Simulation summary

| crystal | space group | theory | ΔE_f [eV per atom] |
|---|---|---|---|
| Tl3PbI5 | P2_12_12_1 | r2SCAN+rVV10 | -0.73 |